Computed values

Formula & Case & Theory & Remark & Energy relative to the monoclinic film [meV per formula unit] \\
\hline
polar orthorhombic (Pca21) ZrO2 with Gd on 12.5% of the cation sites and compensating vacancies on 3.12% of the O sites & clamped to the polar phase's (001) plane at -2% biaxial strain, in its own lowest orientation, one quasi-random Zr28Gd4O62 cell & DFT-LDA & not checked against measurements & -11.5 \\
Ca:ZrO2 in the antipolar Pbca phase, 6.25 cation% Ca, with compensating V_O on 3.12% of O sites & clamped to the polar phase's (111) plane at +2% biaxial strain, in its own lowest orientation, one quasi-random Zr30Ca2O62 cell & r2SCAN meta-GGA & not checked against measurements & -20.8 \\
Mg-doped tetragonal (P42/nmc) ZrO2 with Mg on 6.25% of cation sites and compensating vacancies on 3.12% of O sites & clamped to the polar phase's (001) plane at -2% biaxial strain, in its own lowest orientation, one quasi-random Zr30Mg2O62 cell & r2SCAN meta-GGA & the same calculation in r2SCAN+rVV10 missed its lab check & 20.7 \\